According to DFT-PBEsol, InAl4P3N2 in R3m has an elastic stiffness c33 of 230.0 GPa, an elastic stiffness c44 of 37.56 GPa, a Poisson's ratio (Voigt–Reuss–Hill average) of 0.308, a calculated Vickers hardness (empirical relation) of 6.511 GPa, a v_L (polycrystal) of 6.803 km/s and a shear sound speed (polycrystalline) of 3.582 km/s.

According to DFT-HSE06, YRh2Sn in I4/mmm (+3% shear strain between [110] and [001]) has an electronic density of states near the Fermi level (within about 0.2 eV) of 0.260 states/eV per atom, a mean carrier speed at the Fermi energy of 7.646 10⁵ m/s, an elastic strain energy of 3.462 meV/atom and a σ_shear of 2.121 GPa.

At the SOGGA level, rhombohedral Sc2B in R-3m, #166 (lattice parameters set to Y2B values) shows an electronic density of states near the Fermi level (within about 0.2 eV) of 1.003 states/eV per atom and a mean carrier speed at the Fermi energy of 2.009 10⁵ m/s.

According to DFT-r2SCAN, rhombohedral V2CGa in R-3m, #166 has an electronic density of states near the Fermi level (within about 0.2 eV) of 0.606 states/eV per atom, a mean carrier speed at the Fermi energy of 3.266 10⁵ m/s, an orientationally averaged unscreened plasma frequency of 4.104 eV, a free-carrier plasma energy in the ab plane of 4.062 eV, a Drude plasma energy ħω_p along the c axis of 4.187 eV and a product of resistivity and electron mean free path, averaged over directions of 11.66 10⁻¹⁶ Ω m².

According to DFT-r2SCAN, orthorhombic Pd3RhCo6 in Amm2, #38 has a magnetic moment per atom of 1.32 Bohr magnetons per atom.

According to EAM (force field), FeNi4 in Immm (+1.5% biaxial strain in the (100) plane) (remark: without LO-TO splitting) has a maximum zone-center phonon frequency (no LO-TO splitting) of 365 1/cm.

According to MACE-MPA-0 (machine-learned potential), rhombohedral MgPb3S2Se2 in R3m, #160 has a K_0 of 50 GPa.

At the DFT-HSE06 level, MnCoP4 in P2/m (on the lattice of MnRuP4) shows a magnetic moment per atom of 0.21 Bohr magnetons per atom.

According to DFT-r2SCAN, trigonal BiGaWO6 in P312, #149 has a ρ of 8.126 g/cm³, a nearest-neighbor distance averaged over all atoms of 1.979 Å, an a-axis length of 5.157 Å, a c of 4.956 Å and an average distance from the W site to its 6 nearest neighbors of 1.922 Å.

According to PET-OMat-S (machine-learned potential), cubic CrFe4Ni in F-43m, #216 has an average volume per atom of 11.7 Å³ per atom.

At the RS-DDH level, cubic GeSi5N8 in F-43m, #216 (uniaxial strain ε = +1.6% along [111]) shows a calculated direct band gap of 5.056 eV.

According to DFT-HSE06, monoclinic SrCaMg2 in C2/m, #12 has an electronic density of states near the Fermi level (within about 0.4 eV) of 0.722 states/eV per atom.